[HSE06] CsHg2GaTe4 [I222]: computed largest eigenvalue gap in the neighborhood of the Fermi level = 2.050 eV, computed gap between the highest occupied and lowest unoccupied levels = 2.050 eV
[r2SCAN+D3(BJ)] (010)-oriented orthorhombic Au3In5Sb surface [Imm2], film thickness 20.9 Å (remark: doubtful: it includes the strain energy of another functional's geometry): surface formation energy = 0.84 J/m²
[HISS] cubic Ti3Zn3N [Fd-3m]: DOS near EF (about ±0.4 eV) = 0.473 states/eV per atom
[r2SCAN+rVV10] (110)-oriented tetragonal MnNiN2 surface [I-42d], film thickness 9.0 Å: computed electronic band gap = 0.00 eV
[SCAN+rVV10] TiMnIr2Co2Al2 [P-4m2], neutral Co-on-Ti antisite, 32-atom cell, from the pure elements (remark: doubtful: it includes the strain energy of another functional's geometry): defect formation enthalpy ΔHf = 2.45 eV
[PBEsol] FrGaS2 [C2/c], (100) surface, 10.3 Å film: surface formation energy = 0.20 J/m²
[r²SCAN] Rh2Pd [P-3m1], Au substituting for Pd, 1 in 9: DOS near EF (about ±0.4 eV) = 1.525 states/eV per atom
[GAM] trigonal CoAl5 [P3m1]: DOS near EF (about ±0.4 eV) = 0.488 states/eV per atom, spin polarization near the Fermi level = -26.79 %, maximum spin magnetic moment on a single atom = 0.947 Bohr magnetons
[MACE-MPA-0 (machine-learned potential)] orthorhombic NiSi [Pmmn], gold incorporated on the silicon sublattice, 1 out of 16 (remark: doubtful): substitutional energy = 1.80 eV
[r2SCAN+D3(BJ)-ATM] tetragonal CdZn2STe2 [I-4m2]: E_f = -0.62 eV per atom
[r²SCAN] hexagonal NbW2C3 [P-6m2]: lattice parameter a = 2.953 Å, lattice constant c = 8.558 Å
[optB88-vdW] HfV8W3 [P3m1], neutral W vacancy (next to 3 Hf, 12 V and 1 W), 36-atom cell: DOS near EF (about ±0.4 eV) = 1.014 states/eV per atom
[LAK] (001)-oriented cubic RuSeTe surface [P213], film thickness 12.3 Å: ionisation energy = 5.05 eV
[r²SCAN] tetragonal RhPt6Au [P4/mmm], neutral platinum-site vacancy (next to 8 Pt and 4 Rh), 32-atom supercell: DOS near EF (about ±0.4 eV) = 1.346 states/eV per atom
[PET-OMAD-S (machine-learned potential)] Hf2Zr5MoC4N4 [Cm], far pair (remark: doubtful: the cell, or its vacuum, may be too small for this result): pair binding energy (negative = bound) = 0.579 eV
[PBEsol] tetragonal MnFeCo2Ni4 [P4/mmm], iridium incorporated on the cobalt sublattice (next to 4 Mn and 8 Ni), 1 out of 8: substitutional energy = -0.21 eV
[r²SCAN] (10-10)-oriented rhombohedral Mg3ZrCu4 surface [R-3m], film thickness 5.1 Å: computed electronic band gap = 0.00 eV
[HSE06] double perovskite Sr2AlTaO6 [Fm-3m], lead incorporated on the tantalum sublattice, 1 out of 4 (remark: doubtful): net spin magnetization integrated over the cell = 1 Bohr magnetons
[PBEsol] orthorhombic Sc2Co3Cu4 [Fmmm]: DOS near EF (about ±0.4 eV) = 0.707 states/eV per atom, spin polarization near the Fermi level = -29.63 %, maximum spin magnetic moment on a single atom = 1.242 Bohr magnetons
[LDA] CaTi2O4-type MgCr2O4, neutral oxygen-site vacancy (next to 4 Cr), 42-atom supercell (remark: not the ground state): computed gap between the highest occupied and lowest unoccupied levels = 0.137 eV
[optB88-vdW] monoclinic NaLa2TlTe4 [P2/m], neutral copper at an interstitial site, 32-atom supercell: computed largest eigenvalue gap in the neighborhood of the Fermi level = 0.784 eV, computed gap between the highest occupied and lowest unoccupied levels = 0.000 eV
[r²SCAN] Bi2Te3-type In2Te3, scandium incorporated on the indium sublattice, 1 out of 14: DOS near EF (about ±0.4 eV) = 0.296 states/eV per atom
[TM] Nb3Si2 [P4/mbm]: DOS near EF (about ±0.4 eV) = 0.586 states/eV per atom
[HSE06] Ca2Pt4Ga3Al [P-4m2], neutral Ca vacancy, 30-atom cell: DOS near EF (about ±0.4 eV) = 0.338 states/eV per atom